Simulation summary

With B3LYP-D4/C-PCM with no outer waters, we obtain for [Mn(H3SiO4)2(H2O)4]⁰(aq) (octahedral, sextet, ligand bound by 2 O, protonated at O ×6; ligand, in any protonation state: silicate) a min. Mn–O bond length (ligand O) of 2.075 angstrom, a longest Mn–O_L bond length of 2.122 angstrom, a shortest Mn–O(water) distance of 2.265 angstrom and a maximum Mn–O distance to coordinated water of 2.382 angstrom.